Computed values

Q: What does r²SCAN give for an O-vacancy defect with NH added, near the a-HfO₂/a-In₂O₃ heterointerface (5.4 Å into the a-HfO₂ from interface 1) (remark: one site in one model; shallow levels aren't counted; the passivant doesn't stay bonded at the defect; includes a wider rearrangement of the stack; a more oxidized form may be more stable; its depth differs with its charge)?
A: The stable charge with the Fermi level at the VBM of amorphous In2O3 is 6 e.